compound	space group	case	functional	result
Cd6Zn2SSe7	P3m1	-	HSE06	lattice constant a 4.238 angstrom; lattice parameter c 27.85 angstrom
ZrGe2O6	C2/c	Y substituting for Zr, 1 in 4	r2SCAN	lattice constant a 10.35 angstrom; length of lattice vector b 9.428 angstrom; lattice parameter c 5.667 angstrom; average distance from the impurity site to the 6 nearest atoms 2.251 angstrom; atomic volume change ΔΩ/Ω_0 2.019 %
Ba3Sr4	I4/mmm	K substituting for Sr (next to 6 Ba and 8 Sr), 1 in 20	r2SCAN	lattice constant a 5.031 angstrom; lattice parameter c 33.37 angstrom; average distance from the impurity site to the 14 nearest atoms 4.607 angstrom; atomic volume change ΔΩ/Ω_0 0.899 %
tetragonal Al3Ca2MgPt4	P-4m2, #115	-	r2SCAN	lattice constant a 4.175 angstrom; lattice parameter c 10.82 angstrom